| Crystal | System | Theory | Remark | Shortest bond length F-Hf [Å] | Longest bond length F-Hf [Å] |
|---|---|---|---|---|---|
| HfO$_{2}$(-111) (monoclinic, fluorinated, F coverage 18.3 nm⁻²) | surface F atom (bonded to 2 Hf; 0.3 Å below the adsorbate-free surface's top heavy atom; one of 2 alike) beside intact adsorbed MgCp2, surface concentration Γ = 0.76 nm⁻² | r2SCAN+rVV10 | the surface is metastable, as it has a lower form; partly dissociated, with a bond stretched by over 18%; a bond of the surface opens | 1.94 | 2.56 |